r²SCAN predicts that Rb replacing Cs in Cs2NaWF6 (space group Fm-3m) (1 in 6) has a lattice constant a of 8.773 Å, a mean distance from the doped site to its 12 nearest neighbours of 3.022 Å and a change in volume per atom of -1.431 %. optB88-vdW gives Ru2Ni3Cu2 (space group R-3m) a density of states within about 0.4 eV of the Fermi level of 1.192 states/eV per atom, a spin polarisation near the Fermi level of -35.56 % and a largest spin moment on one atom of 0.633 μB.